{"formula": "Co4PtNi", "sg": "P-6m2, hexagonal", "xc": "EAM (force field)", "B_0 [GPa]": 184}
{"formula": "WFe4", "sg": "I4/m", "xc": "PET-OMat-S (machine-learned potential)", "atomic volume [Å3/atom]": 11.6}
{"formula": "BaAl2Ga2O7", "sg": "P63/m, hexagonal", "case": "under 4.5 GPa pressure", "xc": "TASK", "electron effective mass [m_e]": 0.42}
{"formula": "Sr3Li4Si2", "sg": "C2/m, monoclinic", "xc": "r²SCAN", "density of electronic states g(E) within roughly 0.2 eV on either side of the Fermi level [states/eV per atom]": 0.356}